layered hexagonal (held flat) Al0.67Sc0.33N with Be on 8.33% of the cation sites and O on 8.33% of the anion sites, stress-free, one quasi-random Al28Sc16Be4N44O4 cell; DFT (LDA) (remark: not checked against measurements); a 3.363 angstrom; c-axis length 4.270 angstrom